| Crystal | Space group | System | Functional | Remark | Result |
|---|---|---|---|---|---|
| LaAg₄Zn₂ | I4/mmm | - | r2SCAN | - | density of states within about 0.2 eV of the Fermi level 0.466 states/eV per atom |
| RuNiAl₂ | Fm3̄m | - | r2SCAN | - | density of states within about 0.2 eV of the Fermi level 0.389 states/eV per atom; mean Fermi velocity 4.408 10⁵ m/s; shear modulus (Hill average) 99.97 GPa; Young's modulus (Hill average) 257.1 GPa; elastic constant C11 291.5 GPa; elastic constant C12 154.2 GPa |
| Mg4CuGa | I422 | +1.5% biaxial strain in the (100) plane | PBEsol | - | density of states within about 0.2 eV of the Fermi level 0.364 states/eV per atom; mean in-plane stress, positive in tension 0.667 GPa |
| Ta₃Ru | Pm3̄n | - | PBEsol | - | density of states within about 0.2 eV of the Fermi level 0.601 states/eV per atom; energy relative to the P4/mmm structure 5.87 meV/atom |
| CaCuSb | P6₃/mmc | in the unit cell of CaCuAs | AM05 | - | density of states within about 0.2 eV of the Fermi level 0.197 states/eV per atom |
| Nb₆AlSn | Pm3̄ | - | r2SCAN+SOC | - | density of states within about 0.2 eV of the Fermi level 1.351 states/eV per atom |
| Ca₂NiAuN | P4/mmm | - | BLYP | doubtful: the average over energy may be far from the value at the Fermi level itself, and can even change the other way | density of states within about 0.2 eV of the Fermi level 0.519 states/eV per atom |
| AgCu | Pmma | - | HSE06 | - | density of states within about 0.2 eV of the Fermi level 0.227 states/eV per atom; mean Fermi velocity 12.19 10⁵ m/s |
| WO2 | Fm-3m | at 15 GPa | PBEsol | - | density of states within about 0.2 eV of the Fermi level 1.316 states/eV per atom; mean Fermi velocity 2.225 10⁵ m/s |
| MoAl | Cmmm | on the lattice of NbAl | LDA | - | density of states within about 0.2 eV of the Fermi level 0.808 states/eV per atom; mean Fermi velocity 5.742 10⁵ m/s |
| Sc₂Ni₂Si | Immm | (001) biaxial strain, ε = -1.5% | r2SCAN | - | density of states within about 0.2 eV of the Fermi level 0.753 states/eV per atom; energy relative to the unstrained cell 5.841 meV/atom; mean in-plane stress, positive in tension -4.108 GPa |
| Ca2HfZrSb4 | P2/m | - | vdW-DF2 | - | density of states within about 0.2 eV of the Fermi level 0.210 states/eV per atom |